C40 niobium disilicide, dilute Ir dopant
functional: DFT (r2SCAN)
remark: it replaces Nb
solution energy at the solubility limit: 1.45 eV
volume change of the host lattice: -5.3 Å³ per solute atom
E_bind of the solute with its most strongly bound neighboring vacancy: 0.90 eV

MnP-type nickel monosilicide, dilute Sc dopant
functional: DFT (r2SCAN)
remark: it replaces Si
solution energy at the solubility limit: 2.03 eV
volume change of the host lattice: 6.9 Å³ per solute atom

L10 FePd in P4/mmm, dilute Al solute
functional: DFT (r2SCAN)
remark: it replaces Fe
solution energy at the solubility limit: 0.38 eV
volume change of the host lattice: 1.7 Å³ per solute atom

As1 Nb1 Si1 in P4/nmm, dilute C replacing Si
functional: DFT (r2SCAN)
solution energy at the solubility limit: 3.05 eV
volume change of the host lattice: -9.4 Å³ per solute atom

orthorhombic molybdenum hemicarbide, dilute Ru dopant
functional: DFT (r2SCAN)
remark: it replaces Mo
solution energy at the solubility limit: 0.78 eV
volume change of the host lattice: -1.4 Å³ per solute atom

intermetallic La₃Ni₃Zn in Cmcm, dilute Nb dopant
functional: DFT (r2SCAN)
remark: it replaces Zn
solution energy at the solubility limit: 1.18 eV
volume change of the host lattice: 6.9 Å³ per solute atom

titanium(II) sulfide (TiS) in P6̄m2, dilute Si dopant
functional: DFT (r2SCAN)
remark: it replaces S
solution energy at the solubility limit: 1.56 eV
volume change of the host lattice: 4.4 Å³ per solute atom

Nb₂CS MAX phase in P6₃/mmc, dilute Cu dopant
functional: DFT (r2SCAN)
remark: it replaces S
solution energy at the solubility limit: 0.32 eV
volume change of the host lattice: -2.4 Å³ per solute atom

L10 MnGa, dilute Si dopant
functional: DFT (r2SCAN)
remark: it replaces Ga
solution energy at the solubility limit: 0.34 eV
volume change of the host lattice: -4.1 Å³ per solute atom

titanium ruthenium oxide (TiRu₃O₈) in Immm, dilute Cu dopant
functional: DFT (r2SCAN)
remark: it replaces Ti
solution energy at the solubility limit: 0.38 eV
volume change of the host lattice: -0.6 Å³ per solute atom
magnetic moment m of the solute: 0.7 μ_B

zirconium selenide (Zr₃Se) in Pnma, dilute N replacing Se
functional: DFT (r2SCAN)
solution energy at the solubility limit: 2.52 eV
volume change of the host lattice: -6.5 Å³ per solute atom

niobium palladium sulfide (Nb₂PdS₆) in C2/m, dilute Co dopant
functional: r2SCAN+rVV10
remark: it replaces Pd
solution energy at the solubility limit: 0.70 eV
volume change of the host lattice: -2.9 Å³ per solute atom
magnetic moment m of the solute: 1.2 μ_B

vanadium selenide (V₃Se₄) in C2/m, dilute Mn dopant
functional: DFT (r2SCAN)
remark: it replaces V
solution energy at the solubility limit: 0.09 eV
volume change of the host lattice: 3.4 Å³ per solute atom
magnetic moment m of the solute: 4.2 μ_B

Cu2 Ge1 Te4 Zn1 in I4̄2m, dilute Mn dopant
functional: r2SCAN+rVV10
remark: it replaces Zn
solution energy at the solubility limit: 0.11 eV
volume change of the host lattice: 4.7 Å³ per solute atom
magnetic moment m of the solute: 4.3 μ_B

intermetallic ScPd₂Ga in Fm3̄m, dilute Co dopant
functional: DFT (r2SCAN)
remark: it replaces Pd
solution energy at the solubility limit: 0.24 eV
volume change of the host lattice: -3.6 Å³ per solute atom
magnetic moment m of the solute: 1.7 μ_B

δ1-molybdenum mononitride, dilute Sr replacing Mo
functional: DFT (r2SCAN)
solution energy at the solubility limit: 2.81 eV
volume change of the host lattice: 10.2 Å³ per solute atom